DFT results

Task: estimate the PBEsol result for the step along [1-10] on the (110) surface of MoSi2 (C11b structure, unreconstructed, one layer high, from the vicinal (3 3 -2) surface with terraces 11.7 Å wide, third lowest-energy edge termination in PBEsol at midway chemical potentials, whose least coordinated atom is Mo with 5 neighbours, with 1 fewer Si atom per period than the crystal and its terraces would have).
Answer: lowering of the step energy by relaxation (per period) 202 meV, number of missing neighbours per period (within 3.13 Å, beyond the terraces') 4, step period 4.51 Å and step height 2.26 Å